Crystal; Space group; Theory; Remark; ΔE_mix vs. P-3m1 PtS2 and P-3m1 PtTe2 [meV/atom]
ordered PtTe1.25S0.75; P3m1; LDA; doubtful: it includes the strain energy of another functional's geometry; 47.93